Simulation summary

barium titanium tantalum oxide Ba₇Ti₂Ta₄O₂₁ (space group R3̄m) by DFT (r2SCAN) → constant-volume specific heat capacity at 298 K 0.322 kJ/(kg K)
NaBa₃SbO₆ (space group R3̄c), at 300 K by DFT (r2SCAN) → phonon frequency below which 50% of the heat is carried for a grain size of 100 nm 60 cm-1, phonon frequency below which 90% of the heat is carried for a grain size of 100 nm 195 cm-1
TiW intermetallic (space group Fd3̄m) by DFT (r2SCAN) → high-frequency edge of the phonon DOS 276 cm-1, DOS-weighted average phonon frequency ω_av 168 cm-1, Debye temperature Θ_D based on the mean phonon frequency ⟨ω⟩ 323 K, widest gap in the phonon density of states 16 cm-1, zero-point energy 31.3 meV atom⁻¹, constant-volume specific heat capacity at 298 K 0.203 kJ/(kg K)
olivine MgCoSiO₄ by r²SCAN+U → F_vib(50 K) 82 meV atom⁻¹, F_vib(100 K) 82 meV atom⁻¹, F_vib(200 K) 75 meV atom⁻¹, F_vib(298 K) 63 meV atom⁻¹, F_vib(600 K) -8 meV atom⁻¹, F_vib(1000 K) -155 meV atom⁻¹